| crystal | symmetry | case | method | remark | result |
|---|---|---|---|---|---|
| Fe3Co4Pt | I4/mmm | neutral Fe-on-Pt antisite, 32-atom cell | HSE06 | - | density of states N(E) averaged over approximately E_F ± 0.4 eV 0.268 states/eV per atom; spin polarization P close to the Fermi level -20.02 %; net spin magnetisation per cell 70.58 μ_B; largest atomic spin magnetic moment 3.398 μ_B |
| La₂Ir | - | film, in (101̄0) orientation,, thickness ~11 Å, Ce replacing the outermost La atoms | LDA | - | WF 2.96 eV |
| Ni₂Al₅ | - | film, in (001) orientation,, thickness ~10 Å, Ga replacing the outermost Al atoms | HISS | - | theoretical bandgap 0.00 eV |
| hexagonal MgRh₂ | P6₃/mmc | - | PBEsol | without LO-TO splitting | highest optical phonon frequency at Γ 335 cm⁻¹ |
| α-Sr2CrO4 | I4/mmm | (001) surface, 18.8 Å film | r2SCAN | - | surface formation energy 0.70 J m-2 |
| trigonal RbCrS₂O₈ | P3̄ | N-on-O substitution (N_O) (4-fold site), on 1 of 24 sublattice sites | r2SCAN | doubtful | net spin magnetisation per cell 8 μ_B |
| anti-CdI2-type dititanium oxide | P3̄m1 | - | vdW-DF3-opt1 | - | density of states N(E) averaged over approximately E_F ± 0.4 eV 0.420 states/eV per atom |
| tetragonal Hg₄SSe₂Te | I4̄2m | neutral S monovacancy (V_S), 32-atom supercell, referenced to the pure elements | PBEsol | - | E_form 1.90 eV |
| monoclinic AuSn₃Sb(001) surface | P2₁/c | 12.0 Å slab | HISS | - | theoretical bandgap 0.00 eV |
| tetragonal Ti₂Nb₃N₅ | I4/mmm | - | BEEF-vdW | doubtful: it includes the strain energy of another functional's geometry | heat of formation -1.22 eV atom⁻¹ |
| monoclinic Ag₂CdO₄ | C2/c | Hg-on-Cd substitution (Hg_Cd), on 1 of 4 sublattice sites | evGW@r²SCAN | - | theoretical widest gap in the density of states around E_F 2.177 eV; theoretical electronic gap between occupied and empty levels 2.177 eV |
| Sr2AuAl | R3m | (11-20) surface, 4.5 Å film | PBEsol | - | WF 2.93 eV |
| trigonal HfSnSe₂Te₂ | P3̄m1 | neutral Te antisite on the Sn site (Te_Sn), supercell size: 24 atoms | HSE06+D3(BJ) | - | density of states N(E) averaged over approximately E_F ± 0.4 eV 0.109 states/eV per atom |
| tetragonal Pt₂CuAl₃ | P4̄m2 | - | vdW-DF2 | - | density of states N(E) averaged over approximately E_F ± 0.4 eV 0.415 states/eV per atom |
| CrGaSe3 | Cmc21 | - | PBE0-1/3 | - | magnetic moment per atom 0.60 Bohr magnetons per atom |
| hexagonal Zr₅Ge₃O | P6₃/mcm | neutral Zr monovacancy (V_Zr) (8-fold site), 36-atom supercell, referenced to the pure elements | SevenNet-0 (machine-learned potential) | - | E_form 1.94 eV |
| orthorhombic SrPb₄Se₅(010) surface | Immm | 12.2 Å slab | PBEsol | - | electron affinity χ 3.36 eV |
| trigonal ZrTiN₂ | P3m1 | C-on-N substitution (C_N) (site 2 of 6), C doping level: 16.7% | rSCAN | - | density of states N(E) averaged over approximately E_F ± 0.4 eV 0.335 states/eV per atom |
| cubic NbV₂Al | Fm3̄m | W-on-Nb substitution (W_Nb), on 1 of 8 sublattice sites | PBEsol+DMFT | - | maximum dynamically screened moment of a d shell in the paramagnetic state 0.390 μ_B; maximum equal-time d-shell moment 1.970 μ_B |
| rhombohedral YIn₃Ir₄O₁₄ | R3̄m | - | PBEsol | - | alloy formation enthalpy from the Fd3̄m parent compounds Y₂Ir₂O₇ and In₂Ir₂O₇ -3.000 meV atom⁻¹; Poisson's ratio ν_H in the Hill approximation 0.303; polycrystalline P-wave velocity 5.897 km/s; aggregate shear-wave velocity V_S 3.135 km/s; Debye temperature derived from elastic moduli 462.7 K |
| Y3LuSi4 | Cm | - | HSE06 | - | heat of formation -0.88 eV atom⁻¹ |
| triclinic Bi₂Sb₂STe₅ | P1̄ | Sn-on-Sb substitution (Sn_Sb), on 1 of 6 sublattice sites | r²SCAN+D3(BJ) | - | theoretical widest gap in the density of states around E_F 0.206 eV; theoretical electronic gap between occupied and empty levels 0.000 eV |
| hexagonal MgScAu | P6̄2m | Pt-on-Au substitution (Pt_Au) (next to 3 Mg and 6 Sc), on 1 of 9 sublattice sites | PBEsol | - | density of states N(E) averaged over approximately E_F ± 0.4 eV 0.811 states/eV per atom |
| tetragonal Zr₂Rh₂Ag(100) surface | P4/mbm | 3.7 Å slab | r2SCAN | - | WF 3.91 eV |
| La4YLuO9 | Cm | neutral O interstitial, 30-atom cell, from the pure elements | BLYP | doubtful: it includes the strain energy of another functional's geometry | E_form 1.45 eV |
| tetragonal Mn₂Zr₂CGe₂ | I4/mmm | neutral C monovacancy (V_C), supercell size: 35 atoms | PBEsol+DMFT | - | maximum dynamically screened moment of a d shell in the paramagnetic state 2.809 μ_B; maximum equal-time d-shell moment 3.191 μ_B |
| orthorhombic SnTeS₄ | Pmn2₁ | - | r²SCAN+D3(BJ) | - | hole eff. mass (directional harmonic avg.) 0.700 m₀ |
| orthorhombic BeCd₂O₃ | Cmc2₁ | - | SG4 | doubtful | hole eff. mass (directional harmonic avg.) 1.377 m₀ |
| hexagonal Hf₄C₂SbTe | P6̄m2 | N-on-C substitution (N_C), on 1 of 8 sublattice sites | r2SCAN | - | a 3.484 angstrom; unit cell dimension c 13.24 angstrom; average distance from the dopant site to its 6 nearest neighbors 2.327 angstrom; change in cell volume per atom -0.380 % |
| PtNiZn3 | C2/c | (001) surface, 8.6 Å film | vdW-DF-cx | - | density of states N(E) averaged over approximately E_F ± 0.2 eV 0.401 states/eV per atom |
| cubic Hg₃ZnS₄ | P4̄3m | neutral S monovacancy (V_S), 32-atom supercell, referenced to the pure elements | PBEsol | - | E_form 1.55 eV |
| orthorhombic Tl₂PdClBr₃(010) surface | Amm2 | 10.1 Å slab | HISS | - | electron affinity χ 3.46 eV |